First-principles data

formula & theory & remark & thermodynamic energy threshold E_thr at 0 K [eV] \\
\hline
gas-phase dissociative electron attachment e⁻ + SeH(NHtBu) → SeH⁻ + NHtBu & CCSD(T)//ωB97X-D3(BJ) & not checked against measurements & 0.13 \\